Calculations on ScZr3N4 (space group Pm-3m) with r2SCAN+rVV10 yield a magnetic moment of 0.0 μB per atom.

Calculations on Ba15TmHf16O48 (space group Cm) with r2SCAN0 (remark: 4f moments left out) yield a magnetic moment of 0.0 μB per atom.

Calculations on frankdicksonite (BaF2) with r2SCAN+rVV10 yield a magnetic moment of 0.0 μB per atom.

With r2SCAN meta-GGA, we obtain for GdCuSi (space group P63/mmc) (remark: the magnetic order is undecided) a magnetic moment of 2.4 μB per atom. When GdCuSi (AlB2 type, P6/mmm) is measured, the saturation moment per atom is 2.3 μB.

Calculations on monoclinic Ca2Mn2C2N (space group C2/m, monoclinic) with r2SCAN meta-GGA yield a magnetic moment of 0.0 μB per atom.

With r2SCAN meta-GGA, we obtain for tetragonal CuMg2BS4 (space group I-4, tetragonal) a magnetic moment of 0.0 μB per atom.

With r2SCAN meta-GGA, we obtain for rhombohedral Nb4MoSe10 (space group R3m, rhombohedral) (remark: the magnetic order is undecided) a magnetic moment of 0.2 μB per atom.

With r2SCAN0, we obtain for orthorhombic Ca3MgO4 (space group Cmmm, orthorhombic) a magnetic moment of 0.0 μB per atom.

Calculations on Ni3V2O8 (space group Cmce) with r2SCAN meta-GGA (remark: the magnetic order is undecided) yield a magnetic moment of 0.2 μB per atom.

Calculations on orthorhombic DyFeCo3Ga (space group Cccm, orthorhombic) with r2SCAN meta-GGA (remark: 4f moments left out) yield a magnetic moment of 1.2 μB per atom.

With r2SCAN meta-GGA, we obtain for monoclinic Al72O71N24S (space group Cm, monoclinic) a magnetic moment of 0.0 μB per atom.

With r2SCAN meta-GGA, we obtain for orthorhombic Tm3ZnN (space group Pnma, orthorhombic) (remark: 4f moments left out) a magnetic moment of 0.0 μB per atom.

With r2SCAN meta-GGA, we obtain for TaMo (space group Pm-3m) a magnetic moment of 0.0 μB per atom.

Calculations on chalcopyrite ZnGeP2 (space group I-42d, tetragonal) with HSE06+D3 yield a magnetic moment of 0.0 μB per atom.

With HSE06 hybrid DFT, we obtain for trigonal CaZn2N2 (space group P-3m1, trigonal) a magnetic moment of 0.0 μB per atom.

With GGA-PBEsol, we obtain for monoclinic Pb7MnZr8O24 (space group Pm, monoclinic) (remark: the magnetic order is undecided) a magnetic moment of 0.1 μB per atom.